{"compound": "BeCdSi₂P₄", "space_group": "I4̄", "method": "strained cells' levels (r2SCAN, without spin-orbit coupling)", "electron DP constant [eV]": 1.9}
{"compound": "As₂Te₂Se", "space_group": "P2₁", "system": "temperature: 600, bands: hse06, carriers: electrons, doping: 19", "method": "strained cells' levels (r2SCAN, without spin-orbit coupling)", "electron DP constant [eV]": 1.2}
{"compound": "YCo₄Sn₃Sb₉", "space_group": "R3", "system": "temperature: 300, bands: hse06, carriers: electrons, doping: 19", "method": "strained cells' levels (r2SCAN, without spin-orbit coupling)", "electron DP constant [eV]": 1.4}
{"compound": "CuInHfS₃", "space_group": "Cmcm", "system": "temperature: 900, bands: hse06, carriers: electrons, doping: 19", "method": "strained cells' levels (r2SCAN, without spin-orbit coupling)", "electron DP constant [eV]": 1.6}
{"compound": "TlCuHfS₃", "space_group": "Pnma", "method": "strained cells' levels (r2SCAN, without spin-orbit coupling)", "electron DP constant [eV]": 1.7}
{"compound": "Au₃InO₆", "space_group": "C2/m", "system": "temperature: 900, bands: hse06, carriers: electrons, doping: 19", "method": "strained cells' levels (r2SCAN, without spin-orbit coupling)", "electron DP constant [eV]": 5.2}
{"compound": "ZnSb₂", "space_group": "P4₁2₁2", "system": "temperature: 600, bands: hse06, carriers: electrons, doping: 19", "method": "strained cells' levels (r2SCAN, without spin-orbit coupling)", "electron DP constant [eV]": 1.7}
{"compound": "CuTeCl₅", "space_group": "C2", "system": "temperature: 300, bands: hse06, carriers: electrons, doping: 19", "method": "strained cells' levels (r2SCAN, without spin-orbit coupling)", "electron DP constant [eV]": 1.8}
{"compound": "BeH₂", "space_group": "P4₂/mnm", "system": "temperature: 300, bands: hse06, carriers: electrons, doping: 19", "method": "strained cells' levels (r2SCAN, without spin-orbit coupling)", "electron DP constant [eV]": 5.2}
{"compound": "SnGeTe₂", "space_group": "R3m", "method": "strained cells' levels (r2SCAN, without spin-orbit coupling)", "electron DP constant [eV]": 2.4}
{"compound": "AgZn₂AlTe₄", "space_group": "I4̄2m", "system": "temperature: 900, bands: hse06, carriers: electrons, doping: 19", "method": "strained cells' levels (r2SCAN, without spin-orbit coupling)", "electron DP constant [eV]": 6.1}
{"compound": "Ga₃SiAs₃", "space_group": "R3", "system": "temperature: 300, bands: hse06, carriers: electrons, doping: 18", "method": "strained cells' levels (r2SCAN, without spin-orbit coupling)", "electron DP constant [eV]": 7.8}
{"compound": "Sc₂O₃", "space_group": "R3̄c", "system": "temperature: 900, bands: hse06, carriers: electrons, doping: 19", "method": "strained cells' levels (r2SCAN, without spin-orbit coupling)", "electron DP constant [eV]": 0.7}
{"compound": "RbSnSb", "space_group": "P6₃mc", "system": "temperature: 600, bands: hse06, carriers: electrons, doping: 19", "method": "strained cells' levels (r2SCAN, without spin-orbit coupling)", "electron DP constant [eV]": 3.0}
{"compound": "InGaTe₂", "space_group": "Pm", "method": "strained cells' levels (r2SCAN, without spin-orbit coupling)", "electron DP constant [eV]": 2.7}
{"compound": "CsInSb2As2", "space_group": "C2", "system": "temperature: 600, bands: hse06, carriers: electrons, doping: 19", "method": "strained cells' levels (r2SCAN, without spin-orbit coupling)", "electron DP constant [eV]": 1.8}